Simulation summary

Mo2N in I41/amd, #141, W substituting for Mo (W_Mo) by PBEsol on r2SCAN geometries (remark: not checked against measurements; the host's order may not be its lowest; the perfect host can distort, which makes this less sure; may not be converged with the cell's size) -> dissolution energy of W with elemental bulk W and Mo as reference states -0.05 eV
(0001) face of beta-Si3N4 carrying 6.0 NH2 and 6.0 NH groups per square nanometer, etch step (*N)2(*NH)GeF + HF(g) → (*N)2GeF2···*NH2 (HF adding across the Ge-N back bond (to *NH); Ge in place of the reacting Si atom), A_cell = 1.50 nm² by r2SCAN+rVV10 -> highest occupied orbital energy of the initial slab on the absolute vacuum scale -4.49 eV, slab conduction band minimum (CBM) including surface states, relative to vacuum, before reaction -0.59 eV, change in outward dipole moment per cell from the initial surface to the transition state -0.30 e Å
gas-phase dissociative ionization e⁻ + MoCp(allyl)(CO) → MoCp(allyl) + CO⁺ + 2 e⁻ by r2SCAN-D4//ωB97X-D3(BJ) (remark: not checked against measurements; a ground state's spin is unsure) -> thermochemical onset at 0 K 16.03 eV
Al/F co-substituted rutile TiO2 (1 Ti-site Al and 1 O-site F per 8 f.u.), most stable configuration found, pseudomorphic (110) film on IrO2, Cm symmetry, parent rutile axes a ≤ b, monodomain, 0 K, fixed strain by LDA (remark: the same calculation in r2SCAN+rVV10 missed its lab check; the cell is polar, so this may be a frozen ferroelectric's response; undoped rutile TiO2 comes out much too soft) -> lowest principal static k-value 48.4, intermediate principal component of the diagonalized static dielectric tensor 62.3, largest principal component of the total (electronic + ionic) static dielectric tensor 84.1
tetragonal (P42/nmc) ZrO2 with Sr on 3.12% of the cation sites and compensating vacancies on 1.56% of the O sites, clamped to the polar phase's (001) plane at 0% biaxial strain, in its own lowest orientation, one quasi-random Zr31SrO63 cell by r2SCAN+rVV10 (remark: not checked against measurements) -> min(a_pc, b_pc, c_pc) 5.066 Å, intermediate axis length of the pseudocubic unit cell 5.098 Å, longest pseudocubic lattice constant 5.281 Å
the gas-phase dissociative ionization e⁻ + AsOBr3 → AsBr3⁺ + O + 2 e⁻ by B2GP-PLYP-D3(BJ)//ωB97X-D3(BJ) (remark: not checked against measurements) -> thermochemical onset at 0 K 12.73 eV
gaseous ZrCpMe2, name: (cyclopentadienyl)dimethylzirconium by ωB97M-V//ωB97X-D3(BJ) -> zirconium 4d content of the orbital vacated by vertical electron removal 73 %, zirconium 5s content of the orbital vacated by vertical electron removal 16 %, carbon 2p content of the orbital vacated by vertical electron removal 6 %, rms radius of the orbital vacated by ionization without geometry relaxation 1.6 Å
Al_Co defect 0.9 Å beneath the Co/Si-terminated (100) surface of CoSi, off-site relaxation of Al by r2SCAN+rVV10 on rescaled rev-vdW-DF2 geometries (remark: the same calculation in rev-vdW-DF2 missed its lab check on pure metals; the slab may have a lower magnetic state) -> E_segr from a like site at 4.3 Å depth to this site (negative if exothermic) -1.02 eV